Computed values

Cl replacing Al at the Σ11(113)[1-10] symmetric tilt GB of L1_2-Al$_3$Sc, one Al atom replaced by solute per 1.11 nm² of GB, 2.5 Å from the boundary plane / DFT-r2SCAN (remark: not checked against measurements) / segregation energy from a substitutional site in bulk Al3Sc (negative if bound): -0.54 eV
Si substituting for Al at the Al$_3$Sc(111)/Ti-terminated TiN(111) coincidence interface, area per solute 0.87 nm², supercell with 1:4 surface cells, rotation angle 0°, in-plane strains in TiN of -3.4% and -3.4% / DFT-r2SCAN (remark: not checked against measurements; an idealized interface, with no sites tried inside the TiN) / segregation energy from a substitutional site in bulk Al3Sc (negative if bound) (most stable site): -0.37 eV